1. amorphous InGaZnO4 (cooled at 3 K/ps), O atom (bonded to 2 In and 1 Zn at 1.97 to 2.17 Å), defect-free, quenched sample 1: r2SCAN meta-GGA (remark: such values missed their lab check; a learned potential made the glass) NQCC C_Q for ¹⁷O 4.29 MHz, asymmetry parameter of the nuclear quadrupole interaction 0.60